At the TM level, BaIrO₆Sn [P312] shows a N(E) within ~0.2 eV of EF of 0.252 states/eV per atom, a spin polarization P close to the Fermi level of 75.81 % and a maximum site-projected spin moment of 1.505 μB.

According to RS-DDH, Ga₂S₂SeTeZn [P1] (ε_[001] = +0.8%, uniaxial) has a computed Eg of 2.42 eV.